DFT results

GGA-PBEsol run on Sc2ZrBC3 (P4/mmm) finished: bulk elastic modulus = 177 GPa
GGA-PBEsol run on LiTi4N4 (#139) finished: bulk elastic modulus = 182 GPa